formula & case & functional & remark & 300 K lattice thermal conductivity at a defect density of 1E17 cm-3 [W/(m K)] & κL at 300 K with 1 × 10¹⁸ defects/cm³ [W/(m K)] & phononic thermal conductivity at 300 K with 1 × 10¹⁹ defects per cubic centimetre [W/(m K)] & kph (300 K, defect conc. 1e20 cm⁻³) [W/(m K)] \\
\hline
zinc-blende SiC & phosphorus in an interstitial position, q = +5, no scattering by free electrons or holes & r2SCAN + T-matrix and Boltzmann transport & this method missed its lab check on dopants that give free carriers; the defect's scattering is probably a little low; may not be converged in the phonon mesh & 504 & 494 & 426 & 261 \\